Computed values

| Compound | Symmetry | Theory | Formation energy from the elements [eV per atom] |
|---|---|---|---|
| C₁₄H₁₅BrN₂O₂ | C2 | r²SCAN+rVV10 | -0.16 |